Simulation summary

Mo2C (Pbcn), sulfur hopping between interstitial positions, at the energy minimum S displaces one C atom and sits on its lattice site | PBEsol on rescaled r²SCAN geometries (remark: not checked against measurements; the lowest interstitial has a host atom off its site, which may take a high barrier to reach; in the undisturbed crystal it would dissolve less, bind to vacancies more strongly and perhaps move faster; reaching this path from the most stable site may cost more) | diffusion barrier in the (010) plane without zero-point correction: 2.52 eV | migration energy Em within the (010) plane including r2SCAN ZPE: 2.50 eV